Compound & Space group & System & Theory & Remark & Result \\
\hline
bixbyite In2O3 & Ia-3 & phosphorus replacing indium, indium site of C2 point symmetry, charge q = +2, scattering from mobile carriers omitted, [defect] = 1 × 10²⁶ m⁻³ & HSE06 (partly with r²SCAN force constants) + T-matrix and Boltzmann transport & the same calculation in r2SCAN missed its lab check on dopants that give free carriers; the defect's scattering is probably a little low & lattice thermal conductivity at 300 K (with only the defect's force-constant change) 7.87 W/(m K) \\
C & Fd-3m & Ir on C's site, charge +1, no free-carrier scattering, 1e20 defects/cm³ & r²SCAN + T-matrix and Boltzmann transport & this method missed its lab check on dopants that give free carriers & lattice thermal conductivity at 300 K (with only the defect's mass change) 492 W/(m K); lattice thermal conductivity at 300 K (with only the defect's force-constant change) 1040 W/(m K) \\